An isolated sheet of CdCl2O2Pb2 (space group C2/m, monoclinic) (2 monolayers) was studied in r²SCAN+rVV10, where its calculated bandgap equals 3.02 eV.
Within DFT-HSE06, the AlCuPt(11-20) surface (space group P-3m1, trigonal) (4.2 Å thick film) is found to have a calculated bandgap of 0.00 eV.